formula; space group; case; method; theoretical band gap [eV]
Y₂Pt₆Si(0001); R-3m; 5.8 Å thick layer; r2SCAN; 0.00